Simulation summary

According to TASK, Si-site Hf near the boundary between SiO2 and polar-face 4H-SiC (2.5 Å into the amorphous SiO2 from interface 2, the C face, (000-1), of 4H-SiC against SiO2, at a site bonded to 1 C + 3 O) (remark: one site in one model; includes a wider rearrangement of the stack; its rebonding leaves an atom further out short of a bond; the same calculation in HSE06 missed its lab check) has a thermodynamic transition level ε(+1/-1) relative to the 4H-SiC valence band maximum of 0.97 eV and a thermodynamic transition level ε(-1/-2) relative to the 4H-SiC valence band maximum of 2.28 eV.